Computed values

| compound | symmetry | system | theory | remark | result |
|---|---|---|---|---|---|
| Sc3MoN4 | P2/c | neutral Sc vacancy (site 2 of 3), 32-atom cell | LDA | - | electronic density of states near the Fermi level (within about 0.4 eV) 0.229 states/eV per atom |
| intermetallic LaAgCu | - | (110) film, about 8 Å thick (on the ordered crystal's own axes), with Y for the outermost La | PBEsol | - | electronic density of states near the Fermi level (within about 0.2 eV) 0.703 states/eV per atom |
| triclinic lanthanum scandium iron oxide (La2ScFeO6) | P-1, no. 2 | neutral O vacancy (site 2 of 3), 30-atom cell | HSEsol | not the ground state | calculated width of the largest electronic gap close to E_F 0.982 eV; calculated HOMO-LUMO gap 0.459 eV; M_tot per cell 13 μB; maximum local spin moment 4.121 μB |
| tetragonal intermetallic Sc3Mo4 | I4/mmm, no. 139 | - | MACE-MPA-0 (machine-learned potential) | - | lowest optical phonon frequency at Γ (imaginary shown as negative) 61.06 cm⁻¹ |
| hexagonal scandium rhodium arsenide (ScRhAs) | P-62m, no. 189 | (10-10) facet, 11.4 Å film | HSE06 | - | electronic density of states near the Fermi level (within about 0.2 eV) 0.508 states/eV per atom |
| Ag3Sn4 | C2/m | (001) surface, 11.1 Å film | PBEsol | - | E_vac − E_F 4.21 eV |
| orthorhombic hafnium cobalt silicide (HfCoSi2) | Cmcm, no. 63 | (001) facet, 3.9 Å film | PBEsol | - | surface formation energy 1.81 J m⁻² |
| purple plague (AuAl2) | - | (311) facet, 16.3 Å film | LDA | doubtful: it includes the strain energy of another functional's geometry | surface formation energy 1.71 J m⁻² |